Calculated properties

[r²SCAN+SOC] BaSr2Cu [R-3m] (remark: doubtful: it includes the strain energy of another functional's geometry): formation energy per atom = 0.07 eV/atom
[PBEsol] orthorhombic Au2RbPSe4 [I222]: calculated largest spacing between adjacent energy levels near the Fermi level = 0.778 eV, calculated HOMO-LUMO gap = 0.778 eV
[LDA] orthorhombic W6Ta5Hf(0 0 1) slab [Immm], thickness t = 13.7 Å: work function φ = 4.74 eV
[r²SCAN+D3(BJ)] monoclinic SbTeI [C2/m], neutral Te-on-Sb antisite, 36 atoms/cell: average displacement of first-nearest-neighbor atoms away from the defect site = 0.013 Å, maximum displacement of a host atom from its unrelaxed position = 0.229 Å